Computed values

## HfO₂ (amorphous, 6.7 surface F per nm²), surface Hf atom (bonded to 7 O, and to F of the adsorbate; 4.5 Å below the adsorbate-free surface's top heavy atom) beside reacted ClF3 (split into ClF2 (on Hf) and F (on Hf)), surface coverage 0.84 nm⁻²
r²SCAN+rVV10 results
remark: one small patch, and a learned potential made the glass; the surface is metastable, as it has a lower form; other products may be lower
shortest bond length Hf-O: 2.02 Å
longest bond length Hf-O: 2.41 Å
bond length Hf-F (to the adsorbate): 2.20 Å